Calculated properties

Compound, Space group, Case, Functional, Remark, Result
bixbyite indium oxide, "Ia3̄, No. 206", "zinc at the indium position, charge 0, spin 1/2, on the In site with 6 O at a mean 2.19 Å, about C2 symmetry, nucleus: In with 6 O at 2.12 to 2.24 Å, 2.24 Å from the atom with the most spin, mean of 2 alike", PBEsol on HSE06 geometries, "a lower, rearranged state exists", ¹¹⁵In nuclear quadrupole coupling constant 136 MHz; Voronoi spin population of the atom -0.002 electrons
an isolated pair of neutral He and Kr atoms, -, "lowest electronic state found, relative to the separate atoms", scalar-relativistic CCSD(T), the same calculation in r2SCAN missed its lab check on noble gases' repulsion below 80 eV, pair interaction energy at an interatomic distance of 0.07 Å 8677.5 eV; pair interaction energy at an interatomic distance of 0.1 Å 5087.1 eV; pair interaction energy at an interatomic distance of 0.125 Å 3542.1 eV; pair interaction energy at an interatomic distance of 0.15 Å 2573.0 eV; pair interaction energy at an interatomic distance of 0.2 Å 1476.6 eV; pair interaction energy at an interatomic distance of 0.25 Å 927.5 eV